Crystal & Case & Method & Remark & A$_{iso}$(⁷⁵As) [MHz] & ⁷⁵As dipolar hyperfine coupling A$_{dip}$ (A∥ = A$_{iso}$ + 2A_dip) [MHz] \\
\hline
gallium arsenide (GaAs) & Ga vacancy neighboring an As-on-Ga antisite, charge 0, spin 1/2, about C1 symmetry, nucleus: As with 4 As at 2.48 Å, part of the defect, 4.67 Å from the atom with the most spin & r²SCAN on HSE06 geometries & probably depends on the cell's size; rough, as it's sensitive to the k-mesh; the isotropic part lacks core polarization; in a test radical the isotropic part was over 25% off the all-electron value & -5.36 & 0.21 \\